Computed values

interstitial O near the interface of ZrO2/SiO2 on Si(001), 0.9 Å into the amorphous SiO2 from interface 1, the upper (001) face of Si against SiO2, bonded to 2 Si at charge +1, bonded to 2 Si at charge -2 by DFT-HSE06 (remark: one site in one model; a metastable level; its rebonding leaves an atom further out short of a bond; the defect moves or rebonds away from this site; not converged with the cell's size; this method missed its lab check) => transition level above valence band of Si (0/-1) 0.75 eV, transition level below conduction band of Si (0/-1) 0.38 eV, transition level above valence band of amorphous SiO2 (0/-1) 4.64 eV, transition level below conduction band of amorphous SiO2 (0/-1) 2.83 eV, transition level above valence band of amorphous ZrO2 (0/-1) 3.84 eV, transition level below conduction band of amorphous ZrO2 (0/-1) 1.22 eV
O vacancy near the interface in Hf0.5Zr0.5O2/SiO2/Si(001), 0.1 Å into the amorphous Hf0.5Zr0.5O2 from interface 2, the first interface of SiO2 with Hf0.5Zr0.5O2, at a site bonded to 1 Si + 2 Zr by HISS (remark: one site in one model; the defect moves or rebonds away from this site; includes a wider rearrangement of the stack; a lower state of another sort isn't counted; not converged with the cell's size; a lower structure may be missing; the same calculation in HSE06 missed its lab check) => transition level above valence band of Si (+2/0) 1.02 eV
an O vacancy with added 2 F near the interface of SiO2 on Si(001) (model 3), 0.3 Å into the Si from interface 1 by DFT-HSE06 (remark: one site in one model; one charge is only metastable; includes a wider rearrangement of the stack; this method missed its lab check) => transition level above valence band of Si (+2/0) -0.42 eV, transition level above valence band of Si (+1/0) -0.99 eV
regular Si-Si bond with added H and OH near the interface of Si4O5N2 on Si(001), 0.1 Å into the amorphous Si4O5N2 from interface 2 by HISS (remark: one site in one model; one charge is only metastable; a lower structure may be missing; its depth differs with its charge; the same calculation in HSE06 missed its lab check) => transition level above valence band of Si (+2/0) -0.27 eV, transition level above valence band of Si (+1/0) -0.69 eV
Si-site Pt complexed with H in the vicinity of the Si(001)–Si3N4 interface, 3.9 Å into the Si from interface 1 by TASK (remark: one site in one model; not checked against measurements) => transition level above valence band of Si (+1/0) 0.08 eV, transition level above valence band of Si (0/-1) 0.41 eV
a Si vacancy near the interface of HfO2/SiO2 on Si(110), 2.7 Å into the Si from interface 4, the lower (110) face of Si against SiO2, at a site bonded to 4 Si by HISS (remark: one site in one model; a nearby site is lower; a lower state of another sort isn't counted; the same calculation in HSE06 missed its lab check) => transition level above valence band of Si (0/-1) 0.93 eV
O interstitial near the Si(001) interface with HfO2, 0.7 Å into the Si from interface 1, the upper (001) face of Si against HfO2, bonded to 2 Hf + 1 Si at charge 0, bonded to 3 Hf at charge -2 by DFT-HSE06 (remark: one site in one model; a metastable level; includes a wider rearrangement of the stack; its rebonding leaves an atom further out short of a bond; not converged with the cell's size; its depth differs with its charge; this method missed its lab check) => transition level above valence band of Si (-1/-2) 0.45 eV, transition level below conduction band of Si (-1/-2) 0.68 eV, transition level above valence band of amorphous HfO2 (-1/-2) 2.66 eV, transition level below conduction band of amorphous HfO2 (-1/-2) 2.89 eV
O interstitial near the Si(001) interface with Al2O3, 1.9 Å into the Si from interface 2, the lower (001) face of Si against Al2O3, bonded to 2 Si at charge 0, bonded to 2 Si at charge -2 by HISS (remark: one site in one model; one charge is only metastable; includes a wider rearrangement of the stack; its rebonding leaves an atom further out short of a bond; not converged with the cell's size; its depth differs with its charge; the same calculation in HSE06 missed its lab check) => transition level above valence band of Si (0/-2) 1.43 eV, transition level above valence band of Si (-1/-2) 1.45 eV
O vacancy near the interface in Al2O3/SiO2/Si(001), 0.9 Å into the amorphous SiO2 from interface 4, the lower (001) face of Si against SiO2, at a site bonded to 2 Si by DFT-HSE06 (remark: one site in one model; one charge is only metastable; includes a wider rearrangement of the stack; not converged with the cell's size; this method missed its lab check) => transition level above valence band of Si (+1/0) -1.90 eV, transition level below conduction band of Si (+1/0) 3.02 eV, transition level above valence band of amorphous Al2O3 (+1/0) 1.27 eV, transition level below conduction band of amorphous Al2O3 (+1/0) 4.17 eV, transition level above valence band of amorphous SiO2 (+1/0) 1.76 eV, transition level below conduction band of amorphous SiO2 (+1/0) 5.71 eV
silicon vacancy (V_Si) in the vicinity of the Si(001)-Si2N2O interface, 3.5 Å into the Si from interface 2, at a site bonded to 4 Si by DFT-HSE06 (remark: one site in one model; a nearby site is lower; a lower state of another sort isn't counted; includes a wider rearrangement of the stack; its rebonding leaves an atom further out short of a bond; not converged with the cell's size; this method missed its lab check) => transition level above valence band of Si (+1/0) 0.47 eV, transition level below conduction band of Si (+1/0) 0.65 eV, transition level above valence band of amorphous Si2N2O (+1/0) 2.26 eV, transition level below conduction band of amorphous Si2N2O (+1/0) 2.75 eV
Au on Si's site near the interface of pseudomorphic Si0.75Ge0.25 on Si(001), 2.0 Å into the Si from interface 1, at a site bonded to 4 Si by DFT-HSE06 (remark: one site in one model) => transition level above valence band of Si (0/-1) 0.63 eV, transition level below conduction band of Si (0/-1) 0.50 eV